We ran DFT (r2SCAN) on monoclinic NaYS₂ (C2/m) and found that its formation energy is -2.13 eV/atom.
When cubic TiF₂ (Fm3̄m) is calculated with PBEsol, of the electrons alone, the refractive index is 2.027 and the birefringence is 0.000.
We ran DFT (r2SCAN) on monoclinic LiLuSi₂O₆ (C2/c) and found that its calculated least direct gap is 5.82 eV.
When Ti2OF5 (Imm2) is calculated with r2SCAN+U, the volume is 14.2 Å³/atom.